LDA predicts that Lu2GaScO6 (P-6m2) (+1.5% shear strain between [11-20] and [1-100]) has a mean distance to the nearest neighbour of 2.010 Å, a shortest distance from Sc to its first shell of neighbours of 1.988 Å and a longest distance from Sc to its first shell of neighbours of 2.050 Å. r2SCAN predicts that antifluorite magnesium germanide (Fm-3m, No. 225) has a volume of 21.5 Å³ per atom.